Q: What does HSE06 at r2SCAN's lattice give for a boron substitutional on gallium next to a tellurium substitutional on arsenic in GaAs (q = +1, C3v)?
A: The mean B–As distance over 3 neighbors of the defect B atom in a 64-site cell with one k-point is 2.142 Å.